Simulation summary

formula	method	remark	result
the gas-phase ion-pair formation e⁻ + HfBr → Hf⁺ + Br⁻ + e⁻	CCSD(T)//ωB97X-D3(BJ)	not checked against measurements; includes a large, rough spin-orbit shift; an atom's spin-orbit lowering may be too small	thermochemical threshold at 0 K 7.55 eV
the reaction SiCl3OC(CH3)(CHC(CH3)(O))* → SiCl2OC(CH3)(CHC(CH3)(O))* + Cl* on Si-terminated IrSi(011) (axes b < a < c)	harmonic transition-state theory on optB88-vdW//rev-vdW-DF2	the same calculation in rev-vdW-DF2 missed its lab check on barriers; a lower, chelated state may have been missed	log10 kf(200 °C) in s⁻¹ 3.9; log10 kf(300 °C) in s⁻¹ 5.3; log10 kf(400 °C) in s⁻¹ 6.4